Simulation summary

| Crystal | Space group | Functional | Total (electronic + ionic) dielectric constant |
|---|---|---|---|
| NiZr(BO3)2 | R-3 | r2SCAN+U, with HSE06's ε∞ | 12.2 |